crystal  system  theory  remark  ΔEB(O 1s, initial state) with respect to the pristine-film O average [eV]  initial-state chemical shift of the O 1s XPS binding energy from the same atom's defect-free value [eV]
InGaZnO4 (amorphous)  O atom (bonded to 2 In and 1 Ga; 3.85 Å from the defect) at interstitial H (charge -1; as a hydroxyl; nearest metals Ga at 2.2 Å, Zn at 2.4 Å, Ga at 2.4 Å, In at 2.9 Å and Ga at 3.0 Å)  DFT (r2SCAN)  not checked against measurements; a learned potential made the glass; metals trap two of the electrons, and in HSE06 such forms are almost never as stable as charge +1; includes a lasting rearrangement of the glass; without the cell's charged background, about 0.2 eV higher per unit of positive charge; with the core hole its sign may differ  0.18  0.18